Calculated properties

formula  symmetry  functional  result
Fr3BAsP  Cc  r2SCAN+rVV10  energy of formation -0.50 eV per atom
HgCd2AuO4  C2/m  r2SCAN  volume 15.9 Å³ per atom
CaMn2As2  I4/mmm  r2SCAN  volume 20.4 Å³ per atom
TlSrSeI  R3m  r2SCAN+rVV10  volume 36.5 Å³ per atom
ordered In0.5Ga1.5Sn  Cmcm  r2SCAN  electrons per atom (filled shells, In 5s) 1.2; band centre from the Fermi level (filled shells, In 5s) -4.89 eV; electrons per atom (filled shells, In 5p) 1.6; band centre from the Fermi level (filled shells, In 5p) -3.72 eV; electrons per atom (filled shells, Ga 4s) 1.2; band centre from the Fermi level (filled shells, Ga 4s) -5.97 eV
Y2GaAl2  C2/m  r2SCAN  resistivity times mean free path along worst axis 37.6 ×10⁻¹⁶ Ω m²; spin polarisation of current 12 %
NiIr2O6  P42/mnm  r2SCAN+U  magnetisation 0.23 T; spin polarisation at Fermi level 49 %
La3RuGa3Ge2  P-62m  r2SCAN  absorption of a small sphere in water (400 to 700 nm) 9.4 μm²/μm³; absorption of a small sphere in water (700 to 1350 nm) 3.7 μm²/μm³
Ho2NiAs2  P63/mmc  r2SCAN  resistivity times mean free path along worst axis 65.6 ×10⁻¹⁶ Ω m²
4H-Au  P63/mmc  r2SCAN  interband ε2 (3 eV) 7.0; interband ε2 (5 eV) 4.4
Ba2IrPdGe  P4/nmm  r2SCAN  mean interband ε2 from 800 to 2500 nm 17
TiPdAgIn  F-43m  r2SCAN  reflectance (450 nm) 44 %; reflectance (550 nm) 41 %; reflectance (633 nm) 42 %; reflectance (650 nm) 43 %
Tl2InPuCl8  P2/m  r2SCAN+rVV10 shifted to the HSE06 gap  refractive index at 589 nm (at 35° from a) 1.76; refractive index at 589 nm (along b) 1.83; refractive index at 589 nm (at 34° from c) 1.88
Ca3Pd3Au  Cmcm  r2SCAN  states at Fermi level with spin-orbit coupling 0.37 per eV per atom
Li6Rh2O7  P-1  r2SCAN  nearest neighbours (Li–O) 1.90 Å; nearest neighbours (Rh–O) 1.91 Å
Pd6GaTe  P4/mmm  r2SCAN  absorption of a small sphere in water (400 to 700 nm) 13 μm²/μm³; absorption of a small sphere in water (700 to 1350 nm) 2.9 μm²/μm³